Compound; Functional; Remark; Thermodynamic threshold energy at 0 K [eV]
electron-impact cracking of PdH2 gas to PdH⁺ + H + 2e⁻; ωB97M-V//ωB97X-D3(BJ); "not checked against measurements; a species has a lower, rearranged form"; 9.62
electron attachment to an isolated B(OH)3 molecule with dissociation into neutral B(OH)2 and the OH⁻ anion; ωB97M-V//ωB97X-D3(BJ); not checked against measurements; 4.62